DFT results

La3ScSe8Y3 (R-3m, rhombohedral)
functional: DFT-PBEsol
mean density of states in a window of roughly ±0.4 eV centred on EF: 0.502 states/eV per atom

HfPd2Pt (P4/mmm, tetragonal), neutral Hf vacancy (V_Hf), 32-site supercell
functional: hybrid DFT (HSE06)
mean density of states in a window of roughly ±0.4 eV centred on EF: 0.334 states/eV per atom

MoS2Se2Sn (P1, triclinic)
functional: DFT (LDA)
mean density of states in a window of roughly ±0.4 eV centred on EF: 0.385 states/eV per atom

Sb3Sc10Sn3 (P-62m, hexagonal), neutral Sn vacancy (V_Sn), 32-site supercell
functional: DFT (r2SCAN)
mean density of states in a window of roughly ±0.4 eV centred on EF: 0.872 states/eV per atom

Al4LaSc (F-43m, cubic)
functional: DFT (LDA)
mean density of states in a window of roughly ±0.4 eV centred on EF: 0.629 states/eV per atom

Mo3S3Se5V (P3m1, trigonal)
functional: DFT (LDA)
mean density of states in a window of roughly ±0.4 eV centred on EF: 0.270 states/eV per atom
spin polarisation near the Fermi level: -2.52 %
highest spin magnetic moment among all atomic sites: 0.263 Bohr magnetons

CoCuIn (Cmcm, orthorhombic), substitutional Pt impurity at the Co site (Pt_Co), 1 out of 8
functional: DFT (r2SCAN)
mean density of states in a window of roughly ±0.4 eV centred on EF: 0.498 states/eV per atom
spin polarisation near the Fermi level: -5.58 %
total spin moment per cell: 1.223 Bohr magnetons
highest spin magnetic moment among all atomic sites: 1.813 Bohr magnetons

InPd4Sr2Zn3 (P-4m2, tetragonal)
functional: DFT-PBEsol
mean density of states in a window of roughly ±0.4 eV centred on EF: 0.366 states/eV per atom

Ni2Ru6Sc3Y (R3m, rhombohedral)
functional: DFT-PBEsol
mean density of states in a window of roughly ±0.4 eV centred on EF: 0.852 states/eV per atom
excess enthalpy over a mechanical mixture of R-3m Sc2Ru3Ni and R-3m Y2Ru3Ni: 6.035 meV atom⁻¹

C5Hf2Nb2Ti (R3m, rhombohedral)
functional: DFT-PBEsol
mean density of states in a window of roughly ±0.4 eV centred on EF: 0.285 states/eV per atom

BaMn3O6 (C2/m, monoclinic), substitutional N impurity at the O site (N_O) (site 6 of 7), 1 out of 24
functional: DFT-PBEsol
remark: not the ground state
mean density of states in a window of roughly ±0.4 eV centred on EF: 0.387 states/eV per atom
spin polarisation near the Fermi level: -14.43 %
total spin moment per cell: 39.14 Bohr magnetons
highest spin magnetic moment among all atomic sites: 3.066 Bohr magnetons

MgNiSc2 (P4/mmm, tetragonal), neutral Sc vacancy (V_Sc), 32-site supercell
functional: DFT (r2SCAN)
mean density of states in a window of roughly ±0.4 eV centred on EF: 0.681 states/eV per atom

PtZn (Pmmn, orthorhombic)
functional: DFT-PBEsol
mean density of states in a window of roughly ±0.4 eV centred on EF: 0.325 states/eV per atom

TaSi2 (tantalum disilicide) (P3212, trigonal), substitutional W impurity at the Si site (W_Si), 1 out of 18
functional: rev-vdW-DF2
mean density of states in a window of roughly ±0.4 eV centred on EF: 0.338 states/eV per atom

Cu2GeTe3 (copper germanium telluride) (Fdd2, orthorhombic), neutral Te vacancy (V_Te) (site 3 of 3), 24-site supercell
functional: DFT-PBEsol
mean density of states in a window of roughly ±0.4 eV centred on EF: 0.359 states/eV per atom

CaCu3S3 (R-3, rhombohedral), substitutional Mg impurity at the Ca site (Mg_Ca), 1 out of 4
functional: r2SCAN+SOC
mean density of states in a window of roughly ±0.4 eV centred on EF: 0.639 states/eV per atom

Al5Ni (I4/mcm, tetragonal), substitutional Sn impurity at the Al site (Sn_Al) (10-fold site), 1 out of 40
functional: r2SCAN+SOC
mean density of states in a window of roughly ±0.4 eV centred on EF: 0.268 states/eV per atom

TeZr2 (C2/m, monoclinic)
functional: r2SCAN+D3(BJ)
mean density of states in a window of roughly ±0.4 eV centred on EF: 0.739 states/eV per atom

Al3Au2Y (P6/mmm, hexagonal), neutral native Au interstitial (Au_i), 54-site supercell
functional: DFT-PBEsol
remark: doubtful
mean density of states in a window of roughly ±0.4 eV centred on EF: 0.280 states/eV per atom

BaP2RhRu (I-4m2, tetragonal)
functional: hybrid DFT (HSE06)
mean density of states in a window of roughly ±0.4 eV centred on EF: 0.285 states/eV per atom

AlCTi3 (R-3m, rhombohedral), substitutional Bi impurity at the Ti site (Bi_Ti), 1 out of 21
functional: HSE03
mean density of states in a window of roughly ±0.4 eV centred on EF: 0.565 states/eV per atom

rhombohedral barium bismuth oxide (R-3, rhombohedral), substitutional Lu impurity at the Ba site (Lu_Ba), 1 out of 6
functional: DFT (r2SCAN)
mean density of states in a window of roughly ±0.4 eV centred on EF: 0.100 states/eV per atom

HfZrFe4 (F-43m), Ru substituting for Fe, 1 in 16
functional: v2-sregTM
mean density of states in a window of roughly ±0.4 eV centred on EF: 0.765 states/eV per atom
spin polarisation near the Fermi level: -10.36 %
total spin moment per cell: 24.63 Bohr magnetons
highest spin magnetic moment among all atomic sites: 1.946 Bohr magnetons

trigonal BaSi2 (P-3m1), Sc substituting for Ba, 11.1% Sc
functional: DFT (r2SCAN)
mean density of states in a window of roughly ±0.4 eV centred on EF: 0.273 states/eV per atom

CuSr2 (I4/mcm, tetragonal), substitutional Ni impurity at the Cu site (Ni_Cu), 1 out of 8
functional: hybrid DFT (HSE06)
mean density of states in a window of roughly ±0.4 eV centred on EF: 0.657 states/eV per atom

Cu2MgPtSc4 (R-3m, rhombohedral), neutral Sc vacancy (V_Sc) (8-fold site), 32-site supercell
functional: hybrid DFT (HSE06)
mean density of states in a window of roughly ±0.4 eV centred on EF: 0.577 states/eV per atom

TiWB2 (Amm2), neutral B vacancy (site 1 of 2), 28-atom cell
functional: optB86b-vdW
mean density of states in a window of roughly ±0.4 eV centred on EF: 0.304 states/eV per atom

Au2NiSc3 (P4/mmm, tetragonal)
functional: hybrid DFT (HSE06)
mean density of states in a window of roughly ±0.4 eV centred on EF: 0.524 states/eV per atom

rock-salt ScS (Fm-3m), Bi substituting for Sc, 1 in 27
functional: r2SCAN+D3(BJ)-ATM
mean density of states in a window of roughly ±0.4 eV centred on EF: 0.431 states/eV per atom

Fe11Co2Pt2Ni (Pmm2)
functional: DFT-PBEsol
mean density of states in a window of roughly ±0.4 eV centred on EF: 0.900 states/eV per atom
spin polarisation near the Fermi level: -51.61 %
highest spin magnetic moment among all atomic sites: 2.786 Bohr magnetons

S2Se2SnV (Pm, monoclinic)
functional: r2SCAN+D3(BJ)
mean density of states in a window of roughly ±0.4 eV centred on EF: 0.402 states/eV per atom
spin polarisation near the Fermi level: 64.67 %
highest spin magnetic moment among all atomic sites: 1.306 Bohr magnetons

Co4GeNi3RuSi3 (Pm, monoclinic)
functional: DFT-PBEsol
mean density of states in a window of roughly ±0.4 eV centred on EF: 0.864 states/eV per atom
spin polarisation near the Fermi level: -2.69 %
highest spin magnetic moment among all atomic sites: 0.161 Bohr magnetons
excess enthalpy over a mechanical mixture of Pm Ru4Co4Si3Ge and Pm Ni4Co4Si3Ge: 10.81 meV atom⁻¹